Simulation summary

Formula & Space group & System & Functional & Remark & Result \\
\hline
amorphous indium-gallium oxide (3:1 In:Ga) & - & O atom (bonded to 2 In and 1 Ga at 2.04 to 2.22 Å), defect-free quenched configuration #8 & HSE06 on r²SCAN geometries & such values missed their lab check; a learned potential made the glass & C_Q (e²qQ/h) of ¹⁷O 5.26 MHz \\
fluorinated m-ZrO$_2$(-111), F areal density 18.0 × 10¹⁴ cm⁻² & - & reaction ZrBr* + F* + HBr(g) → ZrBr2* + HF(g) at a top Zr atom (originally bonded to 6 F; already out on the surface, 6.4 Å from its lattice site), with surface reconstruction, 1.33 nm² surface cell & RPBE//r²SCAN+rVV10 & not checked against measurements; the surface has many rebuilt forms, and lower ones may exist; the surface is metastable, as it has a lower form & reaction energy for uptake of the ligand 0.39 eV \\
β-Si3N4(0001) with 6.0 NH2 and 6.0 NH per nm² & - & band of the antisymmetric Si-N stretch of NH2 bonded to two Si (one mode per cell) at the reacting site after the step N-MoCl4* + NH3 → N-MoCl3(NH2)* + HCl (earlier: MoCl5 binds at N-H and loses Cl as HCl; one surface proton had also moved), 1.5 nm² cell & rev-vdW-DF2 & the product may have lower forms & d$_{avg}$ of the bonds involved in the stretching mode 1.829 angstrom \\
HfO2/SiO2 on Si(001) (model 2) & - & O atom (bonded to 2 Si at 1.63 to 1.64 Å with an angle of 151°; 2.0 Å from the defect's centre; 0.1 Å into the Si from the Si/SiO2 interface at the channel's lower face) at a Si dangling bond (backed by two Si and one O) with added F (charge 0; at the Si/SiO2 interface at the channel's lower face) in a stack & HSE & one small model of the interface & IAO atomic charge of oxygen in the electronic ground state -0.90 e \\
bare monoclinic ZrO2(-111) & - & surface Zr atom (bonded to 6 O, and to Br of the adsorbate; 1.1 Å below the adsorbate-free surface's top heavy atom) beside intact adsorbed HBr, coverage 0.75 per nm² & r²SCAN ΔSCF on r²SCAN+rVV10 geometries & its lab check passed, but had no case like this; at best metastable, as a reacted form is lower; less sure for a transition metal in a compound & Zr 3d5/2 BE shift from the substrate signal 0.19 eV; Zr 3d5/2 XPS shift due to initial-state effects, measured from the substrate's own peak 0.17 eV; relaxation contribution to the Zr 3d5/2 chemical shift with respect to the substrate peak 0.02 eV \\
monoclinic HfO2 & P21/c & Al on Hf's site next to Sc on Hf's site, charge -1, spin 1/2, about C1 symmetry, nucleus: Hf with 7 O at 2.07 to 2.22 Å, 3.14 Å from the atom with the most spin & r²SCAN on HSE06 geometries & this charge is never the stable one; the isotropic part lacks core polarization & Hf-177 isotropic HFCC -8.07 MHz; axial part (A∥ − A$_{iso}$)/2 of the ¹⁷⁷Hf hyperfine tensor -0.34 MHz \\
Ru(CH$_3$)F$_4$/RuAl(110) with mixed Al/Ru termination & - & - & rev-vdW-DF2 & some starts fell apart, so it may be short-lived & q$_{ads}$ (Bader) -2.16 e; adsorbate-induced work function change, one adsorbate per 1.01 nm² 0.06 eV; ω$_{max}$ of the adsorbate (harmonic) 3074 cm-1 \\
AlN(0001) surface with three F atoms per four surface Al atoms & - & surface Al atom (bonded to F and 3 N; 1.7 Å below the adsorbate-free surface's top heavy atom) beside intact adsorbed HBr, coverage = 1.00/nm2 & HSE06 ΔSCF on r²SCAN+rVV10 geometries & its lab check passed, but had no case like this; the slab has an unscreened polarization field; the slab's own field lowers the top's lines by roughly 0.55 eV against the substrate's; its calibration, in a metal, may not carry over; at best metastable, as a reacted form is lower; a bond of the surface opens & binding energy E$_b$ of the aluminum 2p3/2 level with respect to the vacuum level of the surface without adsorbates (calibrated to one measured line) 79.74 eV \\
reaction Ni(Me-amd)2* → Ni(CH3NC(CH3)NCH2)(Me-amd)* + H* on Al/Ni-terminated NiAl(110) precovered with 21.9 Ni per nm² & - & 1.64 nm² cell, Me-amd: N,N'-dimethylacetamidinate & harmonic transition-state theory on optB88-vdW//rev-vdW-DF2 & the same calculation in rev-vdW-DF2 missed its lab check on clean surfaces' barriers; the surface itself rearranges; the program warned about an electronic state; may be too fast, as any rise to the separated fragments isn't counted & log10 of the forward rate coefficient in s⁻¹ at 200 °C 7.6; log10 of the forward rate coefficient in s⁻¹ at 300 °C 8.7; log10 of the forward rate coefficient in s⁻¹ at 400 °C 9.4 \\
bare Ta(110) surface & - & surface Ta atom (bonded to 10 Ta, and to C of the adsorbate; level with the adsorbate-free surface's top heavy atom) beside reacted Pt(MeCp)Me3 (split into C8H13Pt (on Ta) and CH3 (on Ta)), coverage = 0.81/nm2 & r²SCAN+rVV10 & other products may be lower & smallest bond length d(Ta–Ta) 2.77 angstrom; longest Ta–Ta bond 3.33 angstrom; length of the Ta-C bond to the adsorbed species 2.34 angstrom \\
clean platinum (111) surface & - & ordered monolayer of the phosphonic acid C11H23O3P (R-PO(OH)2 → RPO3H* + ½ H2, R = undec-10-enyl) & optB88-vdW on rev-vdW-DF2 geometries & this kind of calculation missed its lab check; at one density or more, includes a rearrangement of the surface & SAM packing density with the lowest energy per adsorbate (3.75 vs 4.28 vs 5) 5.00 molecules/nm² \\
α-cristobalite SiO$_2$(101) with 4.9 single Si-OH groups per nm² & - & reaction O-VOCl2* + H2O → O-VCl2(OH)2* (addition across a double bond; following O-H* + VOCl3 → O-VOCl2* + HCl; the grafted V is bonded to one O of the surface), 1.63 nm² surface cell & ωB97M-V//r²SCAN+rVV10 & not checked against measurements & adsorption energy before reaction (negative if bound) -0.67 eV; E(product) − E(separated reactants) 0.68 eV; product energy referenced to the separated reactants, at the energetically preferred site found 0.43 eV \\
wurtzite GaN & P6$_3$mc & lead at the gallium position, charge 0, spin 1/2, about C3v symmetry, nucleus: Pb with 4 N at 2.23 to 2.25 Å, part of the defect, 2.25 Å from the atom with the most spin & PBEsol on HSE06 geometries & - & net spin within the atom's Voronoi cell 0.178 electrons \\
sapphire (Al$_2$O$_3$) & - & yttrium at the aluminum position paired with an oxygen vacancy, spin state with total moment 1 μB for defect charge +3 and 0 μB for defect charge +2 & DD-r²SCAN & such values missed their lab check & vertical photoluminescence energy for electron capture at charge +3 7.06 eV; vertical optical ionization energy, hole to the valence band, initial charge state +3 3.09 eV \\
tetragonal CuAl$_2$ & I4/mcm & freestanding 0.75-nm-thick (101)-oriented thin film, 12 atomic layers, Al termination top and bottom, bulk-truncated d$_{12}$(Al–Cu) = 0.34 Å, ordered N adatoms (4.3 nm⁻²) on the top face only, 300 K, I ∥ [010] & RPBE on rescaled r²SCAN geometries & not checked against measurements; partly reconstructed from the ideal cut & G$_{ball}$/W (ΔE$_F$ = -0.2 eV) 4.77 G₀/nm; G$_{ball}$/W (ΔE$_F$ = -0.1 eV) 4.39 G₀/nm; G$_{ball}$/W (ΔE$_F$ = +0.1 eV) 4.48 G₀/nm; G$_{ball}$/W (ΔE$_F$ = +0.2 eV) 4.61 G₀/nm \\
H-covered Ge(110) with one adatom bound to each topmost Ge & - & etch step H(g) → H (on the site's own Ge), with the surface's Ge-Ge parted (the first reaction of H• near the Ge-Ge chain bond of (*Ge)(*GeH)2GeH), 1.36 nm² surface cell & rev-vdW-DF2//r²SCAN+rVV10 & not checked against measurements & energy change on forming the product from the separated reactants -1.19 eV \\
diffusion of B along the (11-21)[1-100] symmetric tilt GB in hcp Ru & - & - & RPBE & the same calculation in r2SCAN missed its lab check & substitutional boron energy relative to the most stable boron state there 0.38 eV; interstitial boron energy relative to the most stable boron state there 0.00 eV \\
gas-phase dissociative ionization e⁻ + BBr3(NHMe2) → BBr3 + HNMe2⁺ + 2 e⁻ & - & - & CCSD(T)//ωB97X-D3(BJ) & not checked against measurements & thermodynamic threshold (T = 0 K) 9.83 eV \\
YAl3N4 & Cm & Mn on Al's site, an ordered alloy, on the 2a site with 4 N neighbours at a mean 1.95 Å, with the pure elements as reservoirs & r²SCAN with HSE06 band edges & not checked against measurements & formation energy with the Fermi level at midgap 2.32 eV; preferred defect charge q with the electron chemical potential at mid-gap 0.00 e \\
Zn$_2$SnO$_4$ (P$_{4122}$) doped to 1.5×10²¹ cm⁻³ with Hf on the Zn sublattice (6.25% of sites) & - & neutral dopant in a periodic supercell, site coordinated by 6 O, undoped r2SCAN lattice parameters, site symmetry 2, without SOC & TASK on r²SCAN geometries & not checked against measurements; another form is close in energy, and other methods may prefer it & rms electron–impurity matrix element times supercell volume at momentum transfer 0.81 Å⁻¹, 1.69 eV from the band edge 29 eV Å³ \\
O interstitial defect in amorphous InGaZnO$_4$, cooling rate = 3 K/ps & - & - & HSE06 (relaxed in HSE06) & a learned potential made the glass; not checked against measurements, and a related check on crystals missed & transition energy E(0/-2), standard deviation over sites 0.20 eV; transition energy E(0/-1), standard deviation over sites 0.28 eV; transition energy E(-1/-2), standard deviation over sites 0.24 eV; SD over sites of the (0/-2) CTL above the VBM 0.18 eV; SD over sites of the (-1/-2) CTL above the VBM 0.24 eV \\
subsurface interstitial H under the Ni-terminated δ-Ni$_2$Si(100) surface & - & axes b < a < c, weakest-bound atom of a 9.6 H atoms/nm² adlayer (5 per cell), rest left on the surface, most stable site 2.15–4.3 Å below the surface & BEEF-vdW on rescaled rev-vdW-DF2 geometries & the same calculation in rev-vdW-DF2 missed its lab check on pure metals; reference state: metastable, as a structure with two adatoms bonded lies lower & ΔE relative to on-surface H 1.09 eV \\
SiH$_3$(NiPr$_2$) on the rutile SnO$_2$ (110) surface, bare & - & 0.78 intact molecules per nm² & r²SCAN+rVV10 & at best metastable, as a reacted form is lower in r2SCAN+rVV10 & shortest interfacial H-Sn bond, adsorbate H to substrate Sn 1.94 angstrom; largest Si-H bond length change upon adsorption 0.082 angstrom; largest Si-N bond length change upon adsorption -0.020 angstrom; largest C-N bond length change upon adsorption 0.013 angstrom \\
B1 TiC & - & phosphorus at the titanium position & r²SCAN & not checked against measurements & elastic dipole P, with P$_{ij}$ = P δ$_{ij}$ (positive for expansion of the host) -5.7 eV \\